crystal & symmetry & system & functional & remark & result \\
\hline
Ni-substituting Ag at the [001] symmetric tilt Σ5 (310) grain boundary in CsCl-type NiAl & - & most stable site, one solute atom per 0.78 nm² & r2SCAN & - & r_min(Ag–Al) measured from the solute 2.62 Å; r_min(Ag–Ni) measured from the solute 2.88 Å; V_Voronoi of the Ag solute 14.8 Å3 \\
isolated slab with 5 metal-atom layers built from bulk P42/nmc ZrO2 in the (101) orientation & - & indexed on a 3.6 × 3.6 × 5.2 Å cell, with 2 × (O replaced by 2 F) on each face per 45 Å² cell & PBEsol on r2SCAN+rVV10 geometries & not checked against measurements & E_surf (mean of both faces, relative to the crystal and free HF and H2O at 0 K) -0.23 J m⁻²; energy with respect to the bulk monoclinic (P21/c) phase and isolated HF and H2O molecules at 0 K 13.2 meV per cation; energy of the parent bulk crystal relative to the bulk monoclinic (P21/c) phase 78.7 meV per cation; ΔE_rxn per O exchanged for 2 F (clean-slab reference, HF consumed, H2O formed, negative if favored) -2.018 eV; vacuum-level difference ΔE_vac between the two sides (absolute value) 0.00 eV \\
tetragonal (P42/nmc) ZrO2 with Mg on 3.12% of the cation sites and W on 3.12% of the cation sites & - & stress-free, one quasi-random Zr30MgWO64 cell & r2SCAN & not checked against measurements & shortest edge length of the pseudo-cubic unit cell 5.091 Å; length of the middle pseudocubic axis 5.093 Å; longest edge of the pseudocubic cell 5.251 Å \\
gaseous Hf(NMe2)2(OH) & - & name: bis(dimethylamido)(hydroxo)hafnium & binary-encounter-Bethe (BEB) theory on Hartree-Fock orbitals with an ωB97M-V threshold & not checked against measurements; Hartree-Fock's electronic state may differ from DFT's & peak total electron-impact ionisation cross-section 22.0 Å²; electron energy at the peak of the ionisation cross section 75 eV \\
NiSi(010) (clean surface, Pnma indexing, b = shortest axis) & - & surface Ni atom (bonded to 5 Si, and to Mo of the adsorbate; level with the adsorbate-free surface's top heavy atom) beside reacted Mo(CO)6 (split into C5MoO5 (on Ni and Si) and CO (on Ni)), coverage 0.89 per nm² & r2SCAN ΔSCF on r2SCAN+rVV10 geometries & its lab check passed, but had no case like this; the thin slab distorts; the surface is metastable, as it has a lower form; its calibration, in a metal, may not carry over; other products may be lower & E_B(Ni 2p3/2) (E_F = 0, calibrated to one experimental line) 852.78 eV \\
Ru(acac)3 adsorbed on β-Si3N4(0001) with 6.0 F and 6.0 NH per nm² & - & coverage 0.67 per nm², intact & HSE06-D3//r2SCAN+rVV10 & not checked against measurements & adsorption energy (negative if bound) -0.76 eV \\
H-decorated O vacancy close to the interface of Al2O3 on Si(001) & - & 0.2 Å into the amorphous Al2O3 from interface 1, the upper (001) face of Si against Al2O3 & HSE06 & one site in one model; not checked against measurements & passivation reaction energy ΔE_r (products minus reactants, H2 molecules as the atom reservoir, E_F at mid-gap of Si) 0.44 eV \\
4H-SiC(11-20) that is otherwise covered with H & - & reaction SiCl2(g) → SiCl2* (addition to dangling bonds; the Si atom bridges the two sites) at two bonded surface atoms (bare Si and bare C), 1.07 nm² cell & RPBE//r2SCAN+rVV10 & not checked against measurements & ΔE_rxn from the separated reactants to the product -1.13 eV \\
AlN & P63mc & Zr on Al's site at the I1 stacking fault on (0001), charge +1 & HSE06 on r2SCAN geometries & not checked against measurements & dopant segregation energy at the site closest to the fault plane, taken from the side of the polar fault with the lower dopant energy, negative values meaning segregation is favored 0.020 eV; dopant segregation energy at the most favorable site near the fault, taken from the side of the polar fault with the lower dopant energy, negative values meaning segregation is favored 0.011 eV \\
WOCl4 on the bare copper (111) surface & - & coverage 1.14 per nm², intact & r2SCAN+rVV10 & partly dissociated, with a bond stretched by over 18% & Bader net charge on the adsorbed molecule or its fragments -1.01 e; Φ(with adsorbate) − Φ(without adsorbate) 0.58 eV; absolute Hirshfeld spin moment of the adsorbate 0.86 Bohr magnetons \\
surface reaction ScI3(ads) → ScI2(ads) + I(ads) on ScSi(010) with mixed Sc/Si termination (c < a < b) & - & - & r2SCAN+rVV10//rev-vdW-DF2 & this method puts whole depositions too far uphill; the program warned about an electronic state & reaction energy relative to isolated adsorbed species, without coadsorbate interactions 0.30 eV \\
gas-phase silylation Ir(acac)(CO)2 + SiH2Cl2 → Ir(SiHCl2)(CO)2 + Hacac & - & Hacac: acetylacetone (enol), acac: acetylacetonate & PW6B95-D3(BJ)//ωB97X-D3(BJ) & not checked against measurements & H(TS) − ΣH(isolated starting reactants) at 298 K for step 2 of 2 on the singlet path 94.9 kJ mol⁻¹ \\
(101) surface of α-cristobalite SiO2 with 4.9 Q³ silanols per nm² & - & reaction O-SiHCl2* + H → O-SiCl2* + H2 (hydrogen abstraction by a radical; following O-H* + SiHCl3 → O-SiHCl2* + HCl; the grafted Si is bonded to one O of the surface), 1.63 nm² cell & HSE06-D3(BJ)//r2SCAN+rVV10 with a ωB97M-V cluster correction & not checked against measurements; no other adsorption site was searched & energy change on reactant adsorption (adsorbed minus separated) 0.02 eV \\
cubic rocksalt (B1) Al0.67Sc0.33N with 4.17% boron substitution on the cation sublattice & - & stress-free, one quasi-random Al30Sc16B2N48 cell & LDA & the same calculation in r2SCAN+rVV10 missed its lab check & energy referenced to the wurtzite polymorph 23.5 meV per formula unit \\
(2×1) reconstruction of clean Si(001) & - & band of the symmetric Ge-Si stretch of SiH2 bonded to two Ge (one mode per cell) at the reacting site after the step SiH2(g) → SiH2* (at the two atoms of one dimer (bare Ge and bare Ge)), 2.4 nm² cell & PBEsol & not checked against measurements; the product may have lower forms; rough, from few k-points & total in-plane IR intensity per cell (both components added) 3.0 km/mol \\
the reaction Ta(CH3)* + H* → Ta* + CH4* on N-terminated ε-TaN(10-11) & - & - & harmonic transition-state theory on optB88-vdW//rev-vdW-DF2 & the same calculation in rev-vdW-DF2 missed its lab check on barriers; the saddle is only one stage's, and another may be higher; DFT didn't follow the whole path & base-10 logarithm of the per-site forward rate constant in s⁻¹ at 200 °C and unit coverages -4.2; base-10 logarithm of the per-site forward rate constant in s⁻¹ at 300 °C and unit coverages -1.1; base-10 logarithm of the per-site forward rate constant in s⁻¹ at 400 °C and unit coverages 1.2; log10 of the reverse rate constant in s⁻¹ at 300 °C, per site at unit coverages 11.2 \\